{"compound": "GeSi", "space_group": "No. 187", "method": "r2SCAN", "maximum Pockels coefficient r_max [pm/V]": 0.02, "maximum n³r [pm/V]": 1.01, "largest n³r divided by the dielectric constant along the field [pm/V]": 0.08}
{"compound": "chalcopyrite BeSiN2", "method": "r2SCAN", "maximum Pockels coefficient r_max [pm/V]": 0.18, "maximum n³r [pm/V]": 1.60, "largest n³r divided by the dielectric constant along the field [pm/V]": 0.19}
{"compound": "BeAl2SiN4", "space_group": "No. 121", "method": "r2SCAN", "maximum Pockels coefficient r_max [pm/V]": 0.70, "maximum n³r [pm/V]": 6.19, "largest n³r divided by the dielectric constant along the field [pm/V]": 0.71}